Computed values

clean molybdenum (110) surface, reaction MoCl5 → MoCl5* (between the inhibitors) at a full inhibitor layer of butanal (bound by butanal → C4H7O* + ½ H2; 5.9 per nm²), A = 1.54 nm², P = 10 Pa
functional: transition-state theory on rev-vdW-DF2//r2SCAN+rVV10
remark: not checked against measurements; each molecule is taken to wait as the bound ion; from a constrained structure, not a true saddle; the adsorbed precursor is ionized, so this holds only at about one per cell; the inhibitors move aside, over an unknown barrier; the product can fall back, so it assumes a further step that takes 1 s; the top may be a constrained point on the way into the layer; with estimated vibrations
log10 of the net rate per site in s⁻¹, ignoring competing reactions (250 °C): -2.4
log10 of the net rate per site in s⁻¹, ignoring competing reactions (400 °C): -5.0
log10 of the net rate per site in s⁻¹, ignoring competing reactions (550 °C): -6.6

β-Si3N4(0001) functionalized with Si-H (6.0 nm⁻²) and NH (6.0 nm⁻²), reaction Si-H* + HfCl4 → Si-Cl* + HfHCl3, A = 1.50 nm², P = 10 Pa
functional: transition-state theory on r2SCAN+rVV10
remark: this method missed its lab check on sticking probabilities
log10 of the net rate per site in s⁻¹, ignoring competing reactions (150 °C): -13.2
log10 of the net rate per site in s⁻¹, ignoring competing reactions (250 °C): -10.9
log10 of the net rate per site in s⁻¹, ignoring competing reactions (350 °C): -9.3
log10 of the net rate per site in s⁻¹, ignoring competing reactions (450 °C): -8.1

a-SiO2 slab with 4.1 surface OH per nm², reaction O-[C4H12NSi]* + Mo(NtBu)2(NMe2)2 → O-Mo(NtBu)2(NMe2)* + [C4H12NSi]NMe2 (Mo(NtBu)2(NMe2)2 = bis(tert-butylimido)bis(dimethylamido)molybdenum) at a full inhibitor layer of bis(dimethylamino)dimethylsilane (bound by SiMe2(NMe2)2 + H* → SiC4H12N* + C2H7N; 2.1 per nm²), A = 1.45 nm², P = 10 Pa
functional: transition-state theory on rev-vdW-DF2//r2SCAN+rVV10
remark: not checked against measurements; from a constrained structure, not a true saddle; one patch of a glass that a learned potential made; the slab has a lower form; with estimated vibrations
log10 of the net rate per site in s⁻¹, ignoring competing reactions (150 °C): -27.1
log10 of the net rate per site in s⁻¹, ignoring competing reactions (250 °C): -23.5
log10 of the net rate per site in s⁻¹, ignoring competing reactions (350 °C): -21.0

a-Al2O3 slab with 7.2 surface OH per nm², reaction C2H5O* + H2 → C2H6O + H* at a full inhibitor layer of iodoethane (bound by EtI + H* → C2H5* + HI; 4.5 per nm²), A = 1.11 nm², P = 10 Pa
functional: transition-state theory on rev-vdW-DF2//r2SCAN+rVV10
remark: r2SCAN+rVV10 missed its lab check on layers' densities and losses; a lower path may exist; one patch of a glass that a learned potential made; the slab has a lower form
log10 of the net rate per site in s⁻¹, ignoring competing reactions (150 °C): -17.6
log10 of the net rate per site in s⁻¹, ignoring competing reactions (250 °C): -13.9
log10 of the net rate per site in s⁻¹, ignoring competing reactions (350 °C): -11.3
log10 of the net rate per site in s⁻¹, ignoring competing reactions (450 °C): -9.5

bare Cu(111), reaction Ru(dmbd)(CO)3 → Ru(dmbd)(CO)2* + CO* (Ru(dmbd)(CO)3 = tricarbonyl(2,3-dimethylbutadiene)ruthenium) at a full inhibitor layer of pyridine (bound by pyridine → C5H4N* + ½ H2; 4.7 per nm²), 1.48 nm² cell, gas at 10 Pa
functional: transition-state theory on rev-vdW-DF2//r2SCAN+rVV10
remark: not checked against measurements; from a constrained structure, not a true saddle; the final products' energy is unknown; with estimated vibrations
log10 of the net rate per site in s⁻¹, ignoring competing reactions (150 °C): -41.4
log10 of the net rate per site in s⁻¹, ignoring competing reactions (250 °C): -34.2
log10 of the net rate per site in s⁻¹, ignoring competing reactions (350 °C): -29.2

a-HfO2 slab with 6.7 surface OH per nm², reaction Hf(NMe2)4 → HfC8H24N4(H)* (in which the surface's O-H bond parts, with what it took from the surface in brackets; Hf(NMe2)4 = tetrakis(dimethylamido)hafnium), A = 1.19 nm², P = 10 Pa
functional: transition-state theory on HSE06-D3(BJ)//r2SCAN+rVV10
remark: r2SCAN+rVV10 missed its lab check on sticking probabilities; from a constrained structure, not a true saddle; includes a rearrangement of the surface; one patch of a glass that a learned potential made; the product can fall back, so it assumes a further step that takes 1 s; with estimated vibrations
log10 of the net rate per site in s⁻¹, ignoring competing reactions (150 °C): 4.1
log10 of the net rate per site in s⁻¹, ignoring competing reactions (250 °C): 4.1
log10 of the net rate per site in s⁻¹, ignoring competing reactions (350 °C): 2.4
log10 of the net rate per site in s⁻¹, ignoring competing reactions (450 °C): -0.8

clean tungsten (110) surface, reaction Hf(NEtMe)4 → C12H31HfN4* + H* (by C-H scission; Hf(NEtMe)4 = tetrakis(ethylmethylamido)hafnium) at a full inhibitor layer of pyridine (bound by pyridine → C5H4N* + ½ H2; 4.7 per nm²), less one molecule per cell,, A = 1.48 nm², P = 10 Pa
functional: transition-state theory on r2SCAN+rVV10
remark: not checked against measurements; assumes that the H is carried off; the inhibitors move aside, over an unknown barrier; with estimated vibrations
log10 of the net rate per site in s⁻¹, ignoring competing reactions (150 °C): -10.7
log10 of the net rate per site in s⁻¹, ignoring competing reactions (250 °C): -10.1
log10 of the net rate per site in s⁻¹, ignoring competing reactions (350 °C): -9.6

amorphous Ta2O5 with 4.7 OH per nm², reaction O-[C4H12NSi]* + Ru(EtCp)2 → O-Ru(EtCp)* + [C4H12NSi]EtCp (Ru(EtCp)2 = bis(ethylcyclopentadienyl)ruthenium) at a full inhibitor layer of bis(dimethylamino)dimethylsilane (bound by SiMe2(NMe2)2 + H* → SiC4H12N* + C2H7N; 3.1 per nm²), 1.27 nm² cell, gas at 10 Pa
functional: transition-state theory on ωB97M-V//r2SCAN+rVV10
remark: not checked against measurements; from a constrained structure, not a true saddle; one patch of a glass that a learned potential made; the final products' energy is unknown; the slab has a lower form; with estimated vibrations
log10 of the net rate per site in s⁻¹, ignoring competing reactions (150 °C): -65.9
log10 of the net rate per site in s⁻¹, ignoring competing reactions (250 °C): -53.7
log10 of the net rate per site in s⁻¹, ignoring competing reactions (350 °C): -45.5

0.25 ML O(hcp)/Ru(0001) in the (2×2) phase, reaction Ru(dmbd)(CO)3 → Ru(dmbd)(CO)2* + CO* (Ru(dmbd)(CO)3 = tricarbonyl(2,3-dimethylbutadiene)ruthenium), A = 1.01 nm², P = 10 Pa
functional: transition-state theory on optB88-vdW//r2SCAN+rVV10
remark: r2SCAN+rVV10 missed its lab check on sticking probabilities; the product can fall back, so it assumes a further step that takes 1 s
log10 of the net rate per site in s⁻¹, ignoring competing reactions (150 °C): 3.4
log10 of the net rate per site in s⁻¹, ignoring competing reactions (250 °C): 2.9
log10 of the net rate per site in s⁻¹, ignoring competing reactions (350 °C): 2.6
log10 of the net rate per site in s⁻¹, ignoring competing reactions (450 °C): 2.3